At the LDA+SOC level, MgSc2GeO6 (P-3m1) (+1.6% biaxial strain in the (0001) plane) shows a wavenumber of the lowest-lying optical phonon at the Brillouin zone centre (negative if imaginary) of 66.85 1/cm.